Calculated properties

tetragonal YPaGe2O8 in I-4m2
functional: r²SCAN
density of states effective mass for electrons: 30 m_e
electron effective density of states (Nc) at 300 K: 4.2e+21 cm⁻³
energy of the next conduction band above the lowest one: 0.00 eV
hole effective mass: 2.2 m_e
density of states effective mass of holes: 13 m_e
effective valence band density of states (300 K): 1.2e+21 cm⁻³

rhombohedral LuOCl in R-3m
functional: r2SCAN+rVV10
density of states effective mass for electrons: 4.2 m_e
electron effective density of states (Nc) at 300 K: 2.1e+20 cm⁻³
energy of the next conduction band above the lowest one: 1.58 eV
hole effective mass: 2.4 m_e
density of states effective mass of holes: 3.3 m_e
effective valence band density of states (300 K): 1.5e+20 cm⁻³

hexagonal LaHPo in P-6m2
functional: r²SCAN
density of states effective mass for electrons: 0.35 m_e
electron effective density of states (Nc) at 300 K: 5.1e+18 cm⁻³
energy of the next conduction band above the lowest one: 1.08 eV
hole effective mass: 1.0 m_e
density of states effective mass of holes: 2.1 m_e
effective valence band density of states (300 K): 7.5e+19 cm⁻³

orthorhombic Li2MnBr4 in Cmmm
functional: r2SCAN+U
density of states effective mass for electrons: 3.8 m_e
electron effective density of states (Nc) at 300 K: 1.9e+20 cm⁻³
E(next same-spin CB) − E(lowest CB): 0.46 eV
hole effective mass: 1.7 m_e
density of states effective mass of holes: 5.8 m_e
effective valence band density of states (300 K): 3.5e+20 cm⁻³

BaLaAgTe3 in P21/m
functional: r2SCAN+rVV10
density of states effective mass for electrons: 0.81 m_e
electron effective density of states (Nc) at 300 K: 1.8e+19 cm⁻³
energy of the next conduction band above the lowest one: 0.43 eV
hole effective mass: 0.93 m_e
density of states effective mass of holes: 1.8 m_e
effective valence band density of states (300 K): 6.1e+19 cm⁻³

monoclinic B2H6 in P2_1/c
functional: r2SCAN+rVV10
density of states effective mass for electrons: 3.1 m_e
electron effective density of states (Nc) at 300 K: 1.4e+20 cm⁻³
energy of the next conduction band above the lowest one: 0.14 eV
hole effective mass: 4.6 m_e
density of states effective mass of holes: 7.5 m_e
effective valence band density of states (300 K): 5.1e+20 cm⁻³

KNiInCl6 in P312
functional: r2SCAN+U+rVV10
density of states effective mass for electrons: 11 m_e
electron effective density of states (Nc) at 300 K: 8.7e+20 cm⁻³
E(next same-spin CB) − E(lowest CB): 0.00 eV
energy offset to the CBM of the other spin channel: 0.59 eV
hole effective mass: 7.5 m_e
density of states effective mass of holes: 8.0 m_e

orthorhombic CsIn2Sn2Br7 in Imm2
functional: r2SCAN+rVV10
density of states effective mass for electrons: 1.1 m_e
electron effective density of states (Nc) at 300 K: 3.1e+19 cm⁻³
energy of the next conduction band above the lowest one: 0.08 eV
hole effective mass: 0.50 m_e
density of states effective mass of holes: 1.5 m_e
effective valence band density of states (300 K): 4.5e+19 cm⁻³